{"formula": "CaY₂Pd", "sg": "P4/mmm, tetragonal", "case": "substitutional scandium on the yttrium site, 1 in 16", "xc": "SOGGA", "ΔE_sub [eV]": 0.15}
{"formula": "FeCo₃Pt₄", "sg": "I4/mmm, tetragonal", "case": "substitutional iridium on the cobalt site (next to 4 Co and 8 Pt), 1 in 12", "xc": "TM", "remark": "doubtful: it includes the strain energy of another functional's geometry", "ΔE_sub [eV]": 0.48}
{"formula": "Pt₃Al", "sg": "I4/mcm, tetragonal", "case": "substitutional gold on the platinum site (site 1 of 2), 1 in 24", "xc": "r²SCAN", "ΔE_sub [eV]": 0.61}
{"formula": "2H-YCuO2", "sg": "P63/mmc", "case": "Ru substituting for Y, 1 in 8", "xc": "r²SCAN", "ΔE_sub [eV]": 8.36}
{"formula": "Cs3SO4F", "sg": "P-43m", "case": "Se substituting for F, 1 in 4", "xc": "SevenNet-l3i5 (machine-learned potential)", "ΔE_sub [eV]": 5.35}
{"formula": "ζ′-Au₅Sn", "case": "substitutional rhenium on the tin site, 1 in 4", "xc": "optB88-vdW", "remark": "doubtful: it includes the strain energy of another functional's geometry", "ΔE_sub [eV]": 2.45}
{"formula": "Fe₄AlSi₃", "sg": "P4/mmm, tetragonal", "case": "substitutional zinc on the aluminum site, 1 in 4", "xc": "GGA-PBEsol", "ΔE_sub [eV]": 1.36}
{"formula": "W₄MoN₅", "sg": "P-6m2, hexagonal", "case": "substitutional bismuth on the tungsten site (site 1 of 2), 1 in 16", "xc": "r²SCAN", "remark": "doubtful", "ΔE_sub [eV]": -0.01}